With LDA on r2SCAN+rVV10 geometries, we obtain for an unsupported (001) nanosheet comprising 12 cationic layers of orthorhombic Pca21-Hf0.5Zr0.5O2 (polarization along c, alternating Hf and Zr planes, 1×2 supercell, 1 O²⁻ moved from the negative to the positive surface per 53 Å² cell) (remark: not checked against measurements; rough, as the bare film leaves this phase) a (E − E_bare)/N for N charge pairs placed on the film's surfaces of 0.404 eV.
Calculations on an isolated slab with 8 metal-atom layers built from bulk P42/nmc HfO2 in the (100) orientation (3 adsorbed HCl per face per 37 Å² surface unit cell, indices based on a 3.6 × 3.6 × 5.2 Å unit cell) with r2SCAN+rVV10 (remark: not checked against measurements; rough, as the bare film leaves this phase) yield an integral adsorption energy per HCl, starting from the uncovered film (negative for exothermic uptake) of -1.484 eV.
With one-shot HSE06 on r2SCAN+rVV10 orbitals and geometries, we obtain for a free-standing (011) film of 4 cation layers cut from polar orthorhombic (Pca21) ZrO2 (polar axis c, 1×2 cell, with 1 × (O²⁻ added on the positive face and O²⁻ taken off on the negative face) per 76 Å² cell, faces named by its polarization as cut) (remark: not checked against measurements; the film left that phase as it relaxed, and what it became depends on the search; rough, as the bare film leaves this phase) a (E − E_bare)/N for N charge pairs placed on the film's surfaces of 2.183 eV.